Computed values

We ran r2SCAN on Mo segregant at the Σ3 (111)[1-10] STGB in bcc W (one solute atom per 0.70 nm²) (remark: not checked against measurements) and found that its free-surface segregation energy from a substitutional site in bulk W (negative if bound) (solute left where the cleavage finds it) is -0.12 eV.